Computed values

BeB₂O₄ [I-4]; r²SCAN; density: 3.25 g/cm³; energy above competing phases: 62 meV/atom; cohesive energy: 6.58 eV/atom
Y4Au5Sb3 [Amm2]; PBE; density: 9.22 g/cm³; energy above competing phases: 87 meV/atom; cohesive energy: 4.14 eV/atom; states at Fermi level: 0.30 per eV per atom
V₂Mn₃Fe₄Al₃ [P-3m1]; r²SCAN; density: 6.76 g/cm³; energy above competing phases: 101 meV/atom; cohesive energy: 4.22 eV/atom; states at Fermi level: 0.38 per eV per atom
Zr6Be7B16 [R-3m]; r²SCAN; density: 4.94 g/cm³; energy above competing phases: 92 meV/atom; cohesive energy: 6.10 eV/atom; states at Fermi level: 0.14 per eV per atom
Sb₂O₂(SO₄) [I-42d]; PBE; density: 3.41 g/cm³; energy above competing phases: 28 meV/atom; cohesive energy: 4.31 eV/atom [observed: Sb2O2(SO4) (phase not stated): density = 4.89 g/cm³ (listed as specific gravity)]
MnFeP₂ [Pmc2₁]; r²SCAN; density: 6.06 g/cm³; energy above competing phases: 4 meV/atom; cohesive energy: 4.17 eV/atom; states at Fermi level: 0.32 per eV per atom
antiperovskite FeNi₃N; r²SCAN; density: 7.87 g/cm³; energy above competing phases: 174 meV/atom; cohesive energy: 4.62 eV/atom; states at Fermi level: 0.97 per eV per atom
FeTiCl4 [C2/m]; r2SCAN+U+rVV10; density: 3.06 g/cm³; energy above competing phases: 24 meV/atom
NaTl₂WF₆ [Fm-3m]; r²SCAN; density: 7.60 g/cm³; cohesive energy: 4.17 eV/atom
Mn3CoSi [Cmcm]; r2SCAN+rVV10; density: 6.84 g/cm³; cohesive energy: 4.33 eV/atom; states at Fermi level: 0.38 per eV per atom
Os₂TiSn [Fm-3m]; r²SCAN; density: 14.61 g/cm³; energy above competing phases: 92 meV/atom; cohesive energy: 6.36 eV/atom
AcSn2Br7 [P21/m]; r2SCAN+rVV10; density: 5.33 g/cm³; energy above competing phases: 26 meV/atom; cohesive energy: 3.55 eV/atom
Co3O2(BO3) [P2/m]; r2SCAN+U; density: 5.37 g/cm³; energy above competing phases: 27 meV/atom
KLiNi₂O₄ [C2/m]; r2SCAN+U; density: 4.72 g/cm³; energy above competing phases: 41 meV/atom
Li₃SnBi₂ [I4₁/amd]; r²SCAN; density: 6.52 g/cm³; energy above competing phases: 69 meV/atom; cohesive energy: 2.45 eV/atom; states at Fermi level: 0.37 per eV per atom
Li₂AuF₆ [P4₂/mnm]; r²SCAN; density: 5.20 g/cm³; cohesive energy: 3.34 eV/atom
Ba2CrRuO6 [P63mc]; r2SCAN+U; density: 6.50 g/cm³; energy above competing phases: -40 meV/atom
CrB3S6 [R-3]; r²SCAN; density: 2.27 g/cm³; energy above competing phases: 103 meV/atom; cohesive energy: 4.51 eV/atom
yttrium oxide hydroxide (YO(OH)) [Pca2₁]; PBE; density: 4.62 g/cm³; energy above competing phases: 21 meV/atom; cohesive energy: 5.80 eV/atom
PbBeO₃ [C2/m]; r²SCAN; density: 7.92 g/cm³; cohesive energy: 4.61 eV/atom
Os₂BeSi [Fm-3m]; PBE; density: 14.47 g/cm³; energy above competing phases: 0 meV/atom; cohesive energy: 6.55 eV/atom; states at Fermi level: 0.54 per eV per atom
As5N2S8Cl5 [P1]; r2SCAN+D4; density: 2.70 g/cm³; energy above competing phases: 202 meV/atom
TlNi₂S₂ [I4/mmm]; r²SCAN; density: 6.99 g/cm³; energy above competing phases: 58 meV/atom; cohesive energy: 3.85 eV/atom; states at Fermi level: 0.75 per eV per atom
ScAsO₄·H₂O [C2/c]; r2SCAN+rVV10; density: 3.35 g/cm³; energy above competing phases: 33 meV/atom; cohesive energy: 4.92 eV/atom
CrSO₄ [C2/c]; r2SCAN+rVV10; density: 3.40 g/cm³; energy above competing phases: 180 meV/atom; cohesive energy: 4.71 eV/atom
ScUO₄ [P4/mmm]; r²SCAN; density: 8.24 g/cm³; energy above competing phases: 29 meV/atom; cohesive energy: 7.12 eV/atom
WMoOBr3Cl4 [P1]; r2SCAN+rVV10; density: 3.98 g/cm³; energy above competing phases: 22 meV/atom; cohesive energy: 3.84 eV/atom
TbCu₃Fe₄O₁₂ [Im-3]; r2SCAN+U; density: 6.36 g/cm³; energy above competing phases: 18 meV/atom
normal spinel ZnV₂O₄; PBE; density: 5.15 g/cm³; energy above competing phases: -7 meV/atom; cohesive energy: 5.53 eV/atom [observed: density = 5.16 g/cm³ (spinel, X-ray density)]
TiSeBr [Pm]; r²SCAN; density: 4.54 g/cm³; energy above competing phases: 65 meV/atom; cohesive energy: 4.19 eV/atom; states at Fermi level: 0.31 per eV per atom
Si₃(NH₃)H₃NBr₆ [Cm]; r2SCAN+D4; density: 2.58 g/cm³; energy above competing phases: 74 meV/atom
CaTiSi₂O₆ [C2/c]; r²SCAN; density: 3.50 g/cm³; energy above competing phases: 102 meV/atom; cohesive energy: 6.34 eV/atom